Crystal  Space group  Case  Theory  Result
AgGa8Mg2  Cmmm  -  r²SCAN  density of states within about 0.4 eV of the Fermi energy 0.330 states/eV per atom
N4TaZr3  R-3m  neutral antisite Zr on the Ta sublattice (Zr_Ta), 32-site supercell  SG4  density of states within about 0.4 eV of the Fermi energy 0.340 states/eV per atom
Fe3Ge  Pm-3m  Li substituting for Ge (Li_Ge), 1 in every 8 substituted  GGA-PBEsol  density of states within about 0.4 eV of the Fermi energy 0.766 states/eV per atom; spin polarisation near the Fermi level -43.44 %; largest local magnetic moment (spin contribution) 2.280 μ_B
Au4Ag2Li2Cd  C2/m  -  HISS  density of states within about 0.4 eV of the Fermi energy 0.224 states/eV per atom; E_mix (ref. Au4Ag2Li3 and Au4Ag2Cd3, both C2/m) -10.41 meV/atom
Pd3Sn  I4/mmm  -  r2SCAN+SOC  density of states within about 0.4 eV of the Fermi energy 0.369 states/eV per atom
Ge15C  P1  neutral F interstitial, 32-atom cell  HISS  density of states within about 0.4 eV of the Fermi energy 0.121 states/eV per atom
CuPd2Sn  P4/mmm  -  r²SCAN  density of states within about 0.4 eV of the Fermi energy 0.458 states/eV per atom
SnGe5Si8  R3m  neutral H interstitial, 42-atom cell  r²SCAN  density of states within about 0.4 eV of the Fermi energy 0.070 states/eV per atom
Al3CoCu2Sc2Zr  Amm2  neutral antisite Cu on the Sc sublattice (Cu_Sc), 36-site supercell  HSE  density of states within about 0.4 eV of the Fermi energy 0.573 states/eV per atom
W2NCl8  P-1  Br substituting for Cl (site 4 of 4), 1 in 24  r2SCAN+rVV10  density of states within about 0.4 eV of the Fermi energy 0.501 states/eV per atom
AlGe3Pt4Sr2  P-4m2  Si substituting for Ge (Si_Ge) (4-fold site), 1 in every 12 substituted  r²SCAN  density of states within about 0.4 eV of the Fermi energy 0.513 states/eV per atom
HfRuNiSi2  I-4m2  neutral Ni-on-Hf antisite, 25-atom cell  BLYP  density of states within about 0.4 eV of the Fermi energy 0.476 states/eV per atom
LaAu4Ga3  P4/mmm  neutral Au-on-Ga antisite (8-fold site), 32-atom cell  HSE  density of states within about 0.4 eV of the Fermi energy 0.383 states/eV per atom
Ba4Ga2O  P2_1/m  neutral Ga self-interstitial (Ga_i), 28-site supercell  GGA-PBEsol  density of states within about 0.4 eV of the Fermi energy 0.693 states/eV per atom
RuN2  Pnnm  C substituting for N, 25% C  N12  density of states within about 0.4 eV of the Fermi energy 0.423 states/eV per atom
Mg4Pd2Sn5  P2/m  neutral Mg self-interstitial (Mg_i), 33-site supercell  r²SCAN  density of states within about 0.4 eV of the Fermi energy 0.363 states/eV per atom
Ir3RhSi4  Pm  Ge substituting for Si (site 3 of 4), 1 in 16  OFR2  density of states within about 0.4 eV of the Fermi energy 0.375 states/eV per atom
WC-type niobium(III) nitride  P-6m2  Mo substituting for Nb (Mo_Nb), 5.56% Mo doping  rev-vdW-DF2  density of states within about 0.4 eV of the Fermi energy 0.111 states/eV per atom
Nb2TiSe6  -  sheet  r2SCAN-L  density of states within about 0.4 eV of the Fermi energy 0.566 states/eV per atom
BiSb5Te8  Immm  -  GGA-PBEsol  density of states within about 0.4 eV of the Fermi energy 0.374 states/eV per atom; E_mix (ref. Bi3Te4 and Sb3Te4, both Cmmm) -4.898 meV/atom
Co12Nb2TaTi  R3m  -  GGA-PBEsol  density of states within about 0.4 eV of the Fermi energy 1.167 states/eV per atom
Al5Ru3  P4/mmm  -  GGA-PBEsol  density of states within about 0.4 eV of the Fermi energy 0.252 states/eV per atom
BiInTi6  Pm-3  neutral interstitial He (He_i), 32-site supercell  HSE  density of states within about 0.4 eV of the Fermi energy 1.087 states/eV per atom
AgBr5ClCs2Pb  I4mm  -  rev-vdW-DF2  density of states within about 0.4 eV of the Fermi energy 0.178 states/eV per atom